a-SiO<sub>2</sub> slab with 4.1 surface OH per nm², Mo(CO)6 adsorbed on a full inhibitor layer of (dimethylamino)trimethylsilane (bound by SiMe3(NMe2) + H* → SiC3H9* + C2H7N; 2.8 per nm²), 1.45 nm² periodic slab model
functional: rev-vdW-DF2//r²SCAN+rVV10
remark: not checked against measurements; one patch of a glass that a learned potential made; the slab has a lower form
energy change on adsorption of the intact molecule (negative if bound): -0.46 eV